Computed values

NiCuAl (space group Cmcm, #63), -1.2% biaxial strain in the (010) plane by PBEsol → electronic DOS in a window of about ±0.2 eV centered on the Fermi energy 0.284 states/eV per atom, E(ε) − E(0) 3.276 meV atom⁻¹, average of the two in-plane principal stresses (tension taken as positive) -3.899 GPa
B2 RhIn, -0.8% biaxial strain in the (110) plane by PET-OMat-S (machine-learned potential) → E(ε) − E(0) 1.564 meV atom⁻¹, average of the two in-plane principal stresses (tension taken as positive) -1.880 GPa